{"formula": "bare wurtzite ZnO(10-10)", "case": "ordered monolayer of the thiol C4H10S (R-SH → RS* + H*, R = butyl, H* on a surface anion), 4.47 molecules per nm², 3 per cell", "xc": "rev-vdW-DF2", "remark": "this kind of calculation missed its lab check", "adlayer thickness from the outermost atom of the uncoated surface to that of the adsorbates, disregarding hydrogen [Å]": 6.2}
{"formula": "clean (-111)-oriented monoclinic HfO2 surface", "case": "C atom (in C5H7O2; bonded to O and 2 C; one of 2 alike) of reacted acetylacetone (enol) (split into C5H7O2 (on Hf) and H (on O)), at a coverage of 0.76/nm²", "xc": "r²SCAN on r²SCAN+rVV10 geometries", "remark": "other products may be lower; less sure, as electrons probably drifted into a level that the hole pulls down", "Bader charge of C with the core hole (hole charge included) [e]": -0.36, "change in adsorbate Bader electron population from the ground state to the core-hole state (overestimates electron transfer)": 0.19}
{"formula": "α-quartz SiO2", "sg": "P3221", "case": "As on Si's site next to P on Si's site, charge +1, spin 1/2, about C1 symmetry, nucleus: O with 1 Si at 1.64 Å and 1 As at 1.72 Å, 1.72 Å from the atom with the most spin", "xc": "r²SCAN on HSE06 geometries", "remark": "this charge is never the stable one", "¹⁷O quadrupole coupling constant [MHz]": -8.08, "atomic spin population (Voronoi partitioning) [electrons]": 0.041}
{"formula": "the gas-phase dissociative ionization e⁻ + Ga(O2CH)2 → Ga(O2CH)⁺ + O2CH + 2 e⁻", "xc": "B2GP-PLYP-D3(BJ)//ωB97X-D3(BJ)", "remark": "not checked against measurements", "thermochemical threshold at 0 K [eV]": 11.81}